Formula, Case, Theory, Remark, Result
bilayer of α-In2Se3 (fourfold side down) in AbBcA CaAbC stacking, "atomic planes listed from the bottom, A/B/C for anions and a/b/c for cations", HSE06-D3(BJ) on r2SCAN+rVV10 geometries, "not checked against measurements; a layer's own planes slip at some shifts, so it may keep its form only by symmetry; sensitive to the layer spacing, which this method didn't relax", energy relative to AbBcA BcCaB stacking 12.75 meV per unit cell
a bilayer of α-In2Se3-type Ga2Se3 (fourfold side down) in AbBcA CaAbC stacking, "sites lettered from the bottom, anions in capitals", optB86b-vdW, "not checked against measurements; rough, as the gap is nearly or fully closed; sensitive to the choice of valence shells", energy relative to AbBcA BcCaB stacking 9.4 meV per unit cell; vertical separation between the closest atomic planes of neighboring layers 3.205 angstrom